Relaxed structures from a DFT study of N on C's site at the Si core of the 90° Shockley partial in SiC (F-43m)

They can include metastable forms and reference structures, such as a clean host or a free molecule. Learned potentials proposed many of the starting structures, and made any amorphous part.

The defect in the dipole's cell (C287NSi288, net moment 0.9 μB), relaxed in r2SCAN:
576
Lattice="15.0888 -15.1411 0.0158 16.9147 15.1411 -0.0209 0 0 12.3218" pbc="T T T"
Si 17.46 -12.282 0.011
C 12.054 -10.415 0.01
Si 13.834 -9.776 0.009
C 8.442 -7.88 0.016
C 13.822 -7.884 0.006
Si 15.605 -7.252 0.006
C 15.644 -5.365 0.005
C 20.926 -5.382 0.005
Si 22.698 -4.785 0.022
Si 6.601 -4.695 0.01
Si 17.429 -4.732 0.003
C 22.752 -2.901 0.024
C 27.845 -2.918 0.007
C 6.525 -2.796 0.003
C 12.196 -2.825 0.001
C 17.537 -2.846 0.001
Si 2.874 -2.197 0.012
Si 14.035 -2.199 0.002
C 2.618 -0.306 0.029
C 14.295 -0.315 0.004
Si 0.808 0.32 0.002
Si 6.055 0.36 0.017
C 16.279 2.212 -0.002
C 27.268 2.158 0.005
Si 18.081 2.843 -0.005
Si 29.042 2.831 -0.007
Si 12.826 2.896 -0.001
C 18.155 4.735 0
C 23.549 4.684 0.028
C 12.866 4.763 0.005
Si 25.35 5.333 0.004
Si 14.632 5.376 0.002
Si 19.951 5.355 0.004
C 9.34 7.242 -0.003
C 14.636 7.254 0.005
C 19.968 7.256 0.002
Si 11.106 7.852 0.02
Si 16.402 7.886 0
Si 21.757 7.888 0.006
C 11.081 9.714 0.047
C 16.364 9.775 -0.005
C 21.732 9.794 -0.004
Si 12.827 10.354 0.005
Si 18.128 10.408 -0.007
C 18.031 12.3 -0.016
Si 14.469 12.907 -0.018
Si 10.919 0.493 0.138
Si 23.541 2.757 0.065
Si 24.521 -2.323 0.171
C 25.057 -0.499 0.606
Si 8.818 0.502 1.163
C 26.591 -0.494 1.316
C 9.408 -2.731 1.447
C 13.055 -12.936 1.545
Si 14.815 -12.294 1.549
C 14.74 -10.407 1.547
C 20.033 -10.368 1.528
Si 16.504 -9.769 1.547
C 11.129 -7.887 1.546
C 16.491 -7.887 1.544
C 21.776 -7.881 1.538
Si 12.928 -7.252 1.548
Si 18.26 -7.25 1.542
C 12.965 -5.353 1.547
C 18.292 -5.372 1.542
C 7.549 -5.294 1.546
Si 20.064 -4.751 1.545
Si 9.368 -4.662 1.508
Si 14.771 -4.729 1.545
C 20.148 -2.869 1.539
C 14.879 -2.838 1.548
Si 11.341 -2.152 1.525
Si 16.695 -2.204 1.54
C 22.172 -0.381 1.489
C 16.937 -0.318 1.526
Si 18.761 0.312 1.498
Si 30.172 0.312 1.51
C 3.264 2.229 1.53
C 13.646 2.22 1.54
C 18.961 2.201 1.528
C 8.448 2.317 1.465
Si 15.428 2.849 1.54
Si 20.794 2.806 1.533
Si 4.981 2.908 1.518
Si 10.203 2.946 1.526
C 15.496 4.737 1.542
C 20.847 4.712 1.543
C 26.244 4.667 1.539
C 10.22 4.794 1.538
Si 6.699 5.407 1.51
Si 11.993 5.38 1.545
Si 17.277 5.367 1.541
C 17.291 7.26 1.541
C 22.667 7.255 1.549
Si 13.75 7.872 1.547
Si 19.072 7.89 1.54
C 13.714 9.749 1.548
C 19.041 9.789 1.535
Si 15.463 10.394 1.536
Si 20.821 10.43 1.535
C 15.371 12.281 1.523
Si 17.108 12.929 1.523
C 16.889 14.822 1.517
Si 11.13 -9.803 1.551
Si 23.547 -7.291 1.551
Si 7.544 -7.23 1.558
C 23.541 -5.445 1.559
Si 25.291 -4.837 1.625
C 3.825 -2.81 1.555
Si 21.921 -2.27 1.553
Si 26.964 -2.33 1.555
Si 5.611 -2.146 1.568
C 5.338 -0.254 1.61
C 11.758 -0.298 1.59
Si 3.481 0.343 1.563
Si 13.505 0.327 1.56
Si 26.267 2.729 1.552
Si 22.653 5.33 1.567
C 11.989 7.243 1.556
C 25.262 -2.995 1.715
C 24.384 2.109 1.656
Si 23.918 0.233 1.869
C 9.092 -0.277 2.89
Si 8.602 -2.107 3.021
C 29.279 -0.336 3.01
Si 21.338 0.27 3.019
Si 27.4 0.265 2.963
Si 7.581 2.949 3.015
C 7.581 4.802 3.042
C 15.718 -12.927 3.088
Si 17.463 -12.284 3.092
C 12.051 -10.422 3.088
C 17.397 -10.403 3.086
Si 13.833 -9.781 3.087
Si 19.148 -9.757 3.081
C 8.441 -7.882 3.096
C 13.823 -7.889 3.086
C 19.132 -7.889 3.082
Si 15.606 -7.255 3.085
Si 20.894 -7.27 3.08
Si 10.236 -7.23 3.083
C 15.645 -5.368 3.084
C 20.902 -5.416 3.085
C 10.256 -5.302 3.07
Si 22.668 -4.843 3.092
Si 12.081 -4.704 3.086
Si 17.43 -4.735 3.083
Si 6.652 -4.638 3.093
C 22.675 -3.018 3.089
C 27.848 -2.904 3.102
C 12.164 -2.806 3.096
C 17.535 -2.85 3.08
C 6.645 -2.667 3.091
Si 2.866 -2.199 3.088
Si 14.027 -2.191 3.09
Si 19.323 -2.222 3.077
C 2.625 -0.306 3.086
C 14.298 -0.31 3.112
C 19.546 -0.335 3.056
Si 0.821 0.323 3.07
Si 10.87 0.347 3.091
Si 16.106 0.322 3.086
C 11.014 2.238 3.06
C 16.285 2.212 3.078
C 21.659 2.158 3.096
C 27.245 2.164 3.064
C 5.825 2.35 3.068
Si 18.087 2.841 3.073
Si 29.033 2.82 3.06
Si 12.793 2.854 3.076
C 12.847 4.735 3.084
C 18.16 4.736 3.078
C 23.546 4.684 3.128
Si 25.35 5.329 3.086
Si 9.346 5.401 3.074
Si 14.622 5.362 3.082
Si 19.957 5.358 3.082
C 14.63 7.245 3.085
C 9.338 7.252 3.082
C 19.977 7.266 3.08
Si 11.109 7.848 3.102
Si 16.398 7.881 3.08
Si 21.771 7.904 3.084
C 11.09 9.699 3.129
C 16.36 9.771 3.076
C 21.762 9.831 3.075
Si 12.827 10.357 3.094
Si 18.124 10.405 3.073
C 18.026 12.297 3.064
Si 14.464 12.916 3.055
Si 6.017 0.498 3.214
Si 23.531 2.759 3.185
Si 24.355 -2.347 3.268
C 23.845 -0.514 3.731
Si 8.11 0.507 4.247
C 22.305 -0.501 4.404
C 26.734 -0.381 4.547
C 13.041 -12.939 4.623
Si 14.81 -12.299 4.628
C 14.736 -10.411 4.629
C 20.032 -10.364 4.631
Si 11.148 -9.78 4.629
Si 16.502 -9.772 4.626
C 11.139 -7.873 4.623
C 16.489 -7.889 4.626
C 21.778 -7.88 4.621
Si 18.257 -7.255 4.623
Si 23.548 -7.281 4.637
Si 7.543 -7.231 4.637
Si 12.933 -7.247 4.624
C 12.97 -5.353 4.621
C 18.287 -5.379 4.625
C 23.543 -5.428 4.645
C 7.548 -5.298 4.633
Si 20.058 -4.764 4.623
Si 9.365 -4.665 4.622
Si 14.774 -4.729 4.624
C 20.134 -2.893 4.621
C 3.807 -2.829 4.623
C 14.885 -2.843 4.624
C 9.402 -2.735 4.619
Si 21.904 -2.327 4.611
Si 26.958 -2.273 4.632
Si 16.698 -2.204 4.62
Si 5.576 -2.147 4.627
C 16.94 -0.319 4.621
Si 3.418 0.335 4.645
Si 13.441 0.339 4.646
Si 18.741 0.316 4.603
Si 30.151 0.309 4.57
C 3.257 2.229 4.623
C 13.634 2.222 4.622
C 18.95 2.206 4.617
C 8.436 2.319 4.55
Si 15.425 2.846 4.618
Si 20.775 2.82 4.621
Si 26.337 2.808 4.637
Si 4.976 2.913 4.618
Si 10.197 2.901 4.598
C 15.494 4.735 4.622
C 20.84 4.722 4.627
C 26.279 4.712 4.621
C 10.216 4.766 4.609
Si 22.646 5.341 4.648
Si 6.701 5.404 4.591
Si 11.987 5.37 4.626
Si 17.276 5.364 4.619
C 11.987 7.235 4.638
C 17.29 7.257 4.62
C 22.664 7.261 4.63
Si 13.749 7.866 4.627
Si 19.07 7.886 4.62
C 13.716 9.741 4.627
C 19.037 9.782 4.613
Si 15.462 10.395 4.615
Si 20.815 10.421 4.613
C 15.37 12.286 4.602
Si 17.109 12.931 4.601
C 16.89 14.825 4.584
Si 25.3 -4.826 4.684
C 25.277 -2.975 4.74
Si 11.298 -2.155 4.652
C 5.163 -0.279 4.682
C 11.573 -0.269 4.695
C 24.557 2.142 4.741
Si 24.986 0.26 4.954
C 7.825 -0.283 5.96
Si 21.511 0.261 6.049
Si 8.325 -2.141 6.093
C 19.635 -0.338 6.102
C 29.36 -0.34 6.125
Si 27.565 0.263 6.081
C 21.69 2.159 6.138
Si 7.592 2.939 6.097
C 7.58 4.79 6.127
Si 9.348 5.389 6.146
C 18.031 12.3 6.146
Si 14.469 12.906 6.143
C 15.716 -12.927 6.175
Si 17.461 -12.282 6.171
C 12.054 -10.415 6.17
C 17.397 -10.399 6.171
Si 13.834 -9.776 6.169
Si 19.147 -9.745 6.161
C 8.442 -7.88 6.177
C 13.822 -7.884 6.167
C 19.139 -7.876 6.167
Si 15.605 -7.252 6.166
Si 20.906 -7.252 6.161
Si 10.24 -7.24 6.164
C 15.644 -5.365 6.166
C 20.926 -5.382 6.167
C 10.271 -5.328 6.15
Si 22.698 -4.785 6.183
Si 6.601 -4.694 6.173
Si 12.091 -4.715 6.162
Si 17.429 -4.732 6.164
C 22.752 -2.901 6.185
C 27.845 -2.918 6.168
C 6.524 -2.796 6.169
C 12.195 -2.825 6.16
C 17.537 -2.846 6.162
Si 2.874 -2.197 6.17
Si 14.035 -2.199 6.163
Si 19.334 -2.219 6.153
C 2.616 -0.305 6.193
C 14.294 -0.315 6.164
Si 0.808 0.32 6.165
Si 16.095 0.323 6.152
Si 6.056 0.359 6.171
C 16.279 2.212 6.159
C 27.268 2.158 6.166
C 5.878 2.257 6.16
C 11.063 2.343 6.157
Si 18.081 2.842 6.155
Si 23.541 2.757 6.226
Si 29.042 2.831 6.154
Si 12.824 2.897 6.163
C 18.155 4.735 6.161
C 23.549 4.684 6.189
C 12.865 4.763 6.167
Si 25.35 5.333 6.165
Si 14.631 5.376 6.164
Si 19.951 5.355 6.165
C 9.34 7.241 6.158
C 14.636 7.254 6.167
C 19.968 7.256 6.163
Si 11.105 7.852 6.18
Si 16.402 7.886 6.161
Si 21.756 7.888 6.167
C 11.081 9.714 6.208
C 16.364 9.775 6.157
C 21.731 9.794 6.157
Si 12.827 10.354 6.166
Si 18.128 10.408 6.153
Si 24.521 -2.323 6.331
Si 10.917 0.495 6.299
C 25.056 -0.5 6.767
Si 8.819 0.494 7.325
C 26.591 -0.494 7.477
C 9.41 -2.732 7.61
C 8.427 2.309 7.635
C 13.053 -12.936 7.707
Si 14.811 -12.294 7.71
C 14.738 -10.406 7.709
C 20.039 -10.382 7.704
Si 11.129 -9.803 7.712
Si 16.501 -9.767 7.707
C 11.129 -7.887 7.707
C 16.49 -7.885 7.706
C 21.775 -7.885 7.699
Si 12.928 -7.252 7.708
Si 23.546 -7.293 7.71
Si 7.544 -7.231 7.719
Si 18.258 -7.248 7.704
C 12.965 -5.353 7.708
C 18.291 -5.371 7.704
C 23.54 -5.447 7.72
C 7.55 -5.294 7.708
Si 20.064 -4.751 7.706
Si 9.369 -4.662 7.67
Si 14.771 -4.728 7.706
C 20.148 -2.869 7.7
C 3.828 -2.804 7.716
C 14.879 -2.838 7.708
Si 21.921 -2.27 7.714
Si 26.964 -2.33 7.715
Si 11.342 -2.154 7.686
Si 16.695 -2.204 7.701
Si 5.613 -2.142 7.732
C 22.171 -0.381 7.65
C 16.937 -0.318 7.687
Si 3.472 0.338 7.725
Si 13.505 0.327 7.721
Si 18.761 0.312 7.658
Si 30.17 0.311 7.671
C 3.279 2.228 7.711
C 13.647 2.219 7.702
C 18.962 2.201 7.689
Si 26.266 2.729 7.713
Si 15.428 2.849 7.701
Si 20.794 2.806 7.694
Si 4.977 2.909 7.661
Si 10.2 2.944 7.69
C 15.496 4.737 7.703
C 20.848 4.712 7.704
C 26.244 4.667 7.699
C 10.215 4.791 7.7
Si 22.654 5.33 7.728
Si 6.701 5.406 7.663
Si 11.991 5.379 7.706
Si 17.277 5.368 7.702
C 11.987 7.241 7.718
C 17.292 7.261 7.702
C 22.667 7.255 7.71
Si 13.748 7.871 7.708
Si 19.073 7.891 7.701
C 13.713 9.748 7.709
C 19.043 9.791 7.696
Si 15.462 10.393 7.697
Si 20.823 10.432 7.695
C 15.37 12.28 7.684
Si 17.107 12.928 7.684
C 16.886 14.821 7.678
Si 25.29 -4.838 7.786
C 11.757 -0.299 7.751
C 5.336 -0.229 7.78
C 24.383 2.108 7.817
C 25.262 -2.996 7.876
Si 23.918 0.233 8.029
C 9.09 -0.276 9.056
Si 27.399 0.264 9.124
C 15.716 -12.927 9.249
C 12.05 -10.422 9.249
C 17.394 -10.401 9.247
Si 13.831 -9.78 9.248
Si 19.142 -9.755 9.241
C 13.822 -7.888 9.247
C 19.132 -7.891 9.243
Si 15.604 -7.253 9.246
Si 20.894 -7.271 9.241
Si 10.236 -7.23 9.244
C 15.644 -5.367 9.245
C 20.902 -5.417 9.246
C 10.257 -5.303 9.231
Si 12.081 -4.705 9.247
Si 17.429 -4.733 9.244
C 17.534 -2.849 9.241
Si 2.864 -2.2 9.249
Si 19.323 -2.222 9.238
Si 8.607 -2.109 9.183
C 2.619 -0.307 9.247
C 19.546 -0.334 9.217
C 29.278 -0.337 9.171
Si 0.816 0.321 9.23
Si 16.107 0.322 9.246
Si 21.338 0.27 9.18
C 11.011 2.237 9.222
C 16.286 2.212 9.239
C 27.243 2.163 9.225
N 5.827 2.356 9.231
Si 18.088 2.841 9.234
Si 29.03 2.82 9.221
Si 12.794 2.853 9.237
Si 7.599 2.95 9.175
C 12.846 4.734 9.245
C 18.161 4.737 9.239
C 7.564 4.786 9.203
Si 25.35 5.329 9.247
Si 9.345 5.395 9.235
Si 14.622 5.362 9.243
Si 19.958 5.358 9.243
C 9.332 7.245 9.243
C 14.629 7.244 9.246
C 19.978 7.267 9.241
Si 16.398 7.881 9.241
Si 21.772 7.905 9.245
C 16.36 9.77 9.237
C 21.763 9.833 9.236
Si 18.124 10.405 9.234
C 18.025 12.296 9.225
Si 14.463 12.915 9.216
Si 17.455 -12.279 9.253
C 8.442 -7.882 9.257
Si 22.667 -4.844 9.253
Si 6.654 -4.64 9.254
C 22.675 -3.019 9.25
C 27.847 -2.905 9.263
C 12.165 -2.807 9.257
C 6.647 -2.662 9.253
Si 14.027 -2.192 9.251
C 14.299 -0.31 9.272
Si 10.872 0.345 9.253
C 21.659 2.158 9.257
Si 23.531 2.759 9.346
C 23.546 4.683 9.289
Si 11.106 7.844 9.263
C 11.088 9.696 9.29
Si 12.825 10.356 9.255
Si 24.355 -2.347 9.428
Si 6.029 0.489 9.373
C 23.845 -0.514 9.892
Si 8.119 0.516 10.411
C 22.305 -0.502 10.565
C 26.733 -0.382 10.709
Si 30.149 0.308 10.731
C 8.423 2.329 10.706
C 16.888 14.824 10.744
C 13.039 -12.939 10.782
Si 14.805 -12.299 10.788
C 14.734 -10.41 10.789
C 20.038 -10.379 10.777
Si 11.147 -9.78 10.79
Si 16.498 -9.77 10.788
C 11.139 -7.874 10.784
C 16.487 -7.888 10.786
C 21.777 -7.883 10.781
Si 18.255 -7.252 10.783
Si 23.547 -7.282 10.8
Si 7.544 -7.232 10.798
Si 12.933 -7.247 10.785
C 12.97 -5.353 10.783
C 18.286 -5.377 10.784
C 23.542 -5.43 10.806
C 7.55 -5.298 10.793
Si 20.058 -4.764 10.784
Si 25.299 -4.827 10.845
Si 9.366 -4.666 10.783
Si 14.774 -4.729 10.785
C 20.134 -2.893 10.781
C 3.81 -2.824 10.784
C 14.886 -2.843 10.785
C 9.404 -2.735 10.78
Si 21.903 -2.327 10.772
Si 26.958 -2.273 10.793
Si 11.3 -2.156 10.813
Si 16.698 -2.204 10.781
Si 5.579 -2.147 10.785
C 5.165 -0.261 10.83
C 16.941 -0.319 10.782
Si 3.411 0.329 10.803
Si 13.443 0.338 10.807
Si 18.742 0.316 10.764
C 3.27 2.227 10.766
C 13.636 2.221 10.782
C 18.95 2.206 10.778
Si 15.426 2.846 10.778
Si 20.775 2.821 10.782
Si 26.337 2.808 10.798
Si 4.969 2.915 10.798
Si 10.199 2.905 10.758
C 15.494 4.735 10.782
C 20.841 4.722 10.788
C 26.279 4.712 10.782
C 10.213 4.766 10.77
Si 22.647 5.341 10.809
Si 6.703 5.405 10.76
Si 11.987 5.37 10.787
Si 17.277 5.364 10.78
C 11.986 7.234 10.799
C 17.291 7.257 10.781
C 22.664 7.261 10.791
Si 13.749 7.866 10.788
Si 19.071 7.886 10.781
C 13.716 9.74 10.788
C 19.039 9.784 10.774
Si 15.462 10.395 10.776
Si 20.817 10.422 10.775
C 15.369 12.285 10.763
Si 17.108 12.93 10.762
C 25.277 -2.976 10.901
C 11.576 -0.27 10.855
C 24.557 2.142 10.902
Si 24.986 0.26 11.115
C 7.823 -0.278 12.111
Si 21.511 0.261 12.21
Si 27.565 0.264 12.242
C 15.716 -12.928 12.326
C 17.397 -10.4 12.326
Si 19.146 -9.745 12.324
C 19.139 -7.876 12.32
Si 20.906 -7.252 12.323
Si 10.24 -7.24 12.325
C 10.271 -5.328 12.312
Si 12.091 -4.715 12.323
Si 19.334 -2.219 12.314
Si 8.326 -2.14 12.252
C 19.635 -0.338 12.263
C 29.361 -0.34 12.287
Si 16.096 0.323 12.313
C 21.69 2.159 12.299
C 5.879 2.257 12.287
C 11.066 2.342 12.313
Si 7.593 2.943 12.271
C 7.58 4.793 12.29
Si 9.349 5.391 12.312
